Simulation summary

PtSnTiS₆ [P3m1, No. 156] | r²SCAN+rVV10 | E_form -0.87 eV/atom
In₅NiYb [P4/mmm, No. 123] | SCAN+rVV10 (remark: doubtful: it includes the strain energy of another functional's geometry) | E_form -0.42 eV/atom
Mn5Pd [P-62m] | TPSS (remark: doubtful: it includes the strain energy of another functional's geometry) | E_form 0.12 eV/atom
Mo₂C [Pnma, No. 62] | OFR2 | E_form -0.17 eV/atom [experiment: Mo2C (hexagonal, P63/mmc): formation enthalpy = -11 kcal/mol, or -0.159 eV/atom]
Ag₆AsPS₆ [R3, No. 146] | PBEsol+D3(BJ) (remark: doubtful: it relaxed to a cell whose proportions differ from the given one's by over 8%) | E_form -0.19 eV/atom
GaCuMn₄C₂ [P6̄m2, No. 187] | DFT-PBEsol | E_form -0.09 eV/atom
Al₃Pd₂RhY₂La [Amm2, No. 38] | DFT-PBEsol | E_form -0.85 eV/atom
Ba2MgB2O6 [R-3m] | WC (remark: doubtful: it includes the strain energy of another functional's geometry) | E_form -2.83 eV/atom
GaFeRuCr [F4̄3m, No. 216] | DFT-PBEsol | E_form -0.10 eV/atom
VMoSiC3 [P3m1] | DFT-PBEsol | E_form 0.21 eV/atom
HfZrGeO6 [P3m1] | DFT-r2SCAN | E_form -2.87 eV/atom
MgSc2Rh [P4/mmm] | DFT-PBEsol | E_form -0.51 eV/atom
IrRuNb₂O₈ [Imm2, No. 44] | AM05 (remark: doubtful: it includes the strain energy of another functional's geometry) | E_form -1.78 eV/atom
NiW₄MoTa₆ [Imm2, No. 44] | DFT-HSE06 | E_form -0.08 eV/atom
Al₃NiPt₂ [Ibam, No. 72] | TM (remark: doubtful: it includes the strain energy of another functional's geometry) | E_form -0.47 eV/atom
ThSi2-type YSi2 [I41/amd] | r²SCAN+SOC | E_form -0.58 eV/atom
Sn₂PtZrS₈ [C2/m, No. 12] | DFT (LDA) (remark: doubtful: it includes the strain energy of another functional's geometry) | E_form -0.74 eV/atom
AlIrY [P6̄2m, No. 189] | DFT-PBEsol | E_form -0.90 eV/atom
Bi₂RhIrBa₂F₂ [P4̄m2, No. 115] | PET-MAD-S 1.6 (machine-learned potential) | E_form -1.82 eV/atom
hexacelsian (Al₂BaSi₂O₈) [P3̄, No. 147] | DFT-PBEsol | E_form -3.10 eV/atom [experiment: Al2BaSi2O8 (phase not stated): formation enthalpy = -4222.1 kJ/mol (298 K)]
ZrFeRhTl [F-43m] | DFT-PBEsol | E_form -0.22 eV/atom
Pb2HgS3 [Immm] | MACE-MPA-0 (machine-learned potential) | E_form -0.33 eV/atom
CoGe₂ [I4/mmm, No. 139] | WC | E_form 0.16 eV/atom
CdUSr₂O₆ [Fm3̄m, No. 225] | DFT-PBEsol | E_form -2.68 eV/atom